WCrO6, 2D sheet / PBE (remark: doubtful) / conduction band minimum below the vacuum level: 6.77 eV
orthorhombic Nb2CrMnP2 [Pmn21] / PBEsol / total magnetic moment per atom: 0.47 μ_B/atom